Ruddlesden–Popper Sr₃Ti₂O₇, Ag atom occupying a Ti lattice site (Ag_Ti), 1 out of 8 / r2SCAN / substitution energy 11.63 eV
tetragonal MgSc₄Ag₅ in #123, Y atom occupying a Sc lattice site (Y_Sc) (site 2 of 2), 1 out of 16 / PBEsol / substitution energy 0.04 eV
orthorhombic Ca₂CuGa₃Al₄ in #21, Ge atom occupying a Ga lattice site (Ge_Ga) (5-fold site), 1 out of 9 / PBEsol / substitution energy 0.07 eV
1T-tin diselenide, Mo atom occupying a Sn lattice site (Mo_Sn), 1 out of 9 / rev-vdW-DF2 (remark: doubtful: it relaxed to a cell whose proportions differ from the given one's by over 8%) / substitution energy 0.38 eV
TaS2 in R-3m, Li substituting for Ta, 1 in 8 / LDA (remark: doubtful: it includes the strain energy of another functional's geometry) / substitution energy 1.79 eV
rhombohedral Ta₃C₂ in #166, Zr atom occupying a Ta lattice site (Zr_Ta) (6-fold site), 1 out of 21 / PET-OMat-S (machine-learned potential) / substitution energy -0.48 eV
CaF2-type platinum dialuminide, Pd atom occupying an Al lattice site (Pd_Al), 1 out of 16 / r²SCAN+rVV10 (remark: doubtful) / substitution energy 1.16 eV
tetragonal MgNiN in #131, Sn atom occupying a Mg lattice site (Sn_Mg), 1 out of 8 / PBEsol / substitution energy 2.40 eV
tetragonal zinc germanium arsenide in #115, Sn atom occupying a Ge lattice site (Sn_Ge), 1 out of 8 / PBEsol / substitution energy -0.15 eV
rhombohedral perovskite lanthanum aluminate, Hf atom occupying an Al lattice site (Hf_Al), 1 out of 8 / WC (remark: doubtful: it includes the strain energy of another functional's geometry) / substitution energy 1.65 eV
orthorhombic Nb₄AlC₂ in #63, Cd atom occupying an Al lattice site (Cd_Al), 1 out of 4 / r2SCAN / substitution energy 1.58 eV
monoclinic Y₂Sc₃AlN₆ in #5, Hf atom occupying a Sc lattice site (Hf_Sc) (site 2 of 3), 1 out of 9 / r2SCAN (remark: doubtful) / substitution energy -0.15 eV
rhombohedral TiGaF₆ in #148, Co atom occupying a Ti lattice site (Co_Ti), 1 out of 4 / TM (remark: doubtful: it includes the strain energy of another functional's geometry) / substitution energy 3.71 eV
La2CuO4 in Cmce, Pb substituting for La, 1 in 8 / HSE06 / substitution energy 6.62 eV
monoclinic AgNCO in #11, Ca atom occupying an Ag lattice site (Ca_Ag), 1 out of 8 / r²SCAN+rVV10 (remark: doubtful: it includes the strain energy of another functional's geometry) / substitution energy -3.81 eV
triclinic La₂W₂O₉, Pr atom occupying a La lattice site (Pr_La) (site 1 of 2), 1 out of 4 / r2SCAN (remark: doubtful: it includes the strain energy of another functional's geometry) / substitution energy 0.18 eV
monoclinic PZT 50/50 in #8, Y atom occupying a Zr lattice site (Y_Zr), 1 out of 4 / r²SCAN+SOC (remark: doubtful: it includes the strain energy of another functional's geometry) / substitution energy 2.70 eV
monoclinic RbKAuSb in #11, Cs atom occupying a Rb lattice site (Cs_Rb), 1 out of 8 / SCAN+rVV10 (remark: doubtful: it includes the strain energy of another functional's geometry) / substitution energy -0.09 eV
triclinic Cu₅Si₂S₇ in #1, Ni atom occupying a Cu lattice site (Ni_Cu) (site 3 of 3), 1 out of 10 / HSE06 (remark: doubtful) / substitution energy -1.04 eV
monoclinic Sc₄GaAl₂N₇ in #8, Ti atom occupying a Sc lattice site (Ti_Sc) (site 3 of 4), 1 out of 12 / PET-MAD-S 1.6 (machine-learned potential) / substitution energy 0.26 eV
orthorhombic Pd₈InGa₂ in #71, Zn atom occupying a Pd lattice site (Zn_Pd) (next to 2 Ga, 2 In and 7 Pd), 1 out of 24 / MACE-MPA-0 (machine-learned potential) / substitution energy -0.35 eV
Ag2Bi2O2SSe in P4mm, Pb substituting for Bi (site 2 of 2), 1 in 8 / LDA (remark: doubtful: it includes the strain energy of another functional's geometry) / substitution energy 0.40 eV
Pt2NiGa in P4/mmm, Pd substituting for Pt, 1 in 16 / PBEsol / substitution energy 0.06 eV
rhombohedral KNaSr₂Cl₆ in #146, Ba atom occupying a K lattice site (Ba_K), 1 out of 4 / r2SCAN / substitution energy 1.02 eV
monoclinic Ca₂Br₃Cl in #6, Bi atom occupying a Ca lattice site (Bi_Ca) (next to 5 Br and 1 Cl), 1 out of 8 / PBEsol / substitution energy 5.63 eV
rhombohedral hafnium indium carbide in #160, Nb atom occupying a Hf lattice site (Nb_Hf) (site 1 of 2), 1 out of 14 / PBEsol / substitution energy 0.52 eV
Sc3NiGa2Al3 in P31m, Hg substituting for Ga, 1 in 6 / r²SCAN+SOC / substitution energy 0.57 eV
Hf4ZrCN4 in I4mm, S substituting for N (site 1 of 4), 1 in 20 / PBEsol / substitution energy 2.53 eV
PbCd5Se6 in R3, Sb substituting for Se (site 2 of 4), 1 in 24 / r2SCAN / substitution energy 2.08 eV
tetragonal silica in #122, Au atom occupying a Si lattice site (Au_Si), 1 out of 16 / revTPSS (remark: doubtful: it includes the strain energy of another functional's geometry) / substitution energy 12.22 eV
trigonal Sc₄InAlN₆ in #156, Hg atom occupying an In lattice site (Hg_In), 1 out of 4 / PBEsol / substitution energy 3.32 eV
LT-TiPtGe, Br atom occupying a Ge lattice site (Br_Ge), 1 out of 8 / SCAN+rVV10 (remark: doubtful: it includes the strain energy of another functional's geometry) / substitution energy 4.41 eV